- H_i in low-density a-InGaZnO₄ (ρ = 4.75 g/cm³), sample average, EF set to the CBM, μ = ½E(H₂): HISS (remark: a learned potential made the glass; not checked against measurements) formation energy at the most stable site (charge +1) -0.74 eV, formation energy at the most stable site (charge -1, counting only the hydride at -1) -0.18 eV
- interstitial hydrogen in amorphous indium gallium zinc oxide (In:Ga:Zn = 3:2:1), 174-atom supercell, sample 8, EF at the CBM, referenced to ½H₂: DD-PBE0 (remark: a learned potential made the glass; not checked against measurements) formation energy at the most stable site (charge +1) -0.61 eV, formation energy at the most stable site (charge -1, counting only the hydride at -1) 0.05 eV